DFT results

1. AgPd6V (space group P4/mmm): r2SCAN electronic density of states at the Fermi level N(EF) 0.94 per eV per atom
2. Sc2Pd3Zn2 (space group C2/m): r2SCAN electronic density of states at the Fermi level N(EF) 0.48 per eV per atom
3. Al2GaPd2NiHf3 (space group Amm2): r2SCAN electronic density of states at the Fermi level N(EF) 0.24 per eV per atom
4. SrPd2AsH (space group Cmcm): r2SCAN electronic density of states at the Fermi level N(EF) 0.28 per eV per atom
5. Zn3Cu3Mg (space group P63/m): r2SCAN electronic density of states at the Fermi level N(EF) 0.27 per eV per atom
6. Pd3La2Ca (space group P4/mmm): r2SCAN electronic density of states at the Fermi level N(EF) 0.55 per eV per atom
7. La5Ir2Sn2 (space group Cmce): r2SCAN electronic density of states at the Fermi level N(EF) 0.76 per eV per atom
8. Mo15S19 (space group P63/m): r2SCAN electronic density of states at the Fermi level N(EF) 0.52 per eV per atom
9. FeCrNb (space group Imma): r2SCAN electronic density of states at the Fermi level N(EF) 0.89 per eV per atom
10. Zr2YN3 (space group I4/mmm): r2SCAN electronic density of states at the Fermi level N(EF) 0.25 per eV per atom
11. RuLaSb2 (space group P4/nmm): r2SCAN+rVV10 electronic density of states at the Fermi level N(EF) 0.43 per eV per atom
12. Sc4PSe3 (space group I4/mmm): r2SCAN electronic density of states at the Fermi level N(EF) 0.41 per eV per atom
13. Al4NiBa (space group Cmcm): r2SCAN electronic density of states at the Fermi level N(EF) 0.35 per eV per atom
14. Pd3La3Ge8 (space group C2/m): r2SCAN electronic density of states at the Fermi level N(EF) 0.36 per eV per atom
15. ThAu2In (space group Fm-3m): r2SCAN electronic density of states at the Fermi level N(EF) 0.48 per eV per atom
16. RuZrSi (space group Pnma): r2SCAN electronic density of states at the Fermi level N(EF) 0.31 per eV per atom
17. RuFe4Ta5 (space group P4/mmm): r2SCAN electronic density of states at the Fermi level N(EF) 0.57 per eV per atom
18. Nb3Ru4Zn (space group P4/mmm): r2SCAN electronic density of states at the Fermi level N(EF) 0.40 per eV per atom
19. Cu4CaSb2 (space group R-3m): r2SCAN electronic density of states at the Fermi level N(EF) 0.25 per eV per atom
20. Ti2AsTe6 (space group C2/m): r2SCAN+rVV10 electronic density of states at the Fermi level N(EF) 0.35 per eV per atom
21. Al4AuCu3Y2 (space group P-4m2): r2SCAN electronic density of states at the Fermi level N(EF) 0.43 per eV per atom
22. Sn2AuPdSr (space group P4/nmm): r2SCAN electronic density of states at the Fermi level N(EF) 0.45 per eV per atom
23. MnSc3C3 (space group Cmcm): r2SCAN electronic density of states at the Fermi level N(EF) 0.56 per eV per atom
24. CePb2Cs3Se6 (space group C2/m): r2SCAN+rVV10 electronic density of states at the Fermi level N(EF) 0.56 per eV per atom
25. ScYAsTe (space group R3m): r2SCAN+rVV10 electronic density of states at the Fermi level N(EF) 0.53 per eV per atom
26. PtIn3Ga (space group C2/m): r2SCAN electronic density of states at the Fermi level N(EF) 0.36 per eV per atom
27. In6Pt4Y (space group I-42m): r2SCAN electronic density of states at the Fermi level N(EF) 0.18 per eV per atom
28. Pd2Ni2Ti2HfAs4 (space group Pm): r2SCAN electronic density of states at the Fermi level N(EF) 0.14 per eV per atom
29. Mg2NiSn2 (space group I41/amd): r2SCAN electronic density of states at the Fermi level N(EF) 0.40 per eV per atom
30. Ti4GeAsN2 (space group P-6m2): r2SCAN electronic density of states at the Fermi level N(EF) 0.44 per eV per atom
31. GaAuMgCa (space group Amm2): r2SCAN electronic density of states at the Fermi level N(EF) 0.36 per eV per atom
32. Cr2CoP3 (space group Pm): r2SCAN electronic density of states at the Fermi level N(EF) 0.44 per eV per atom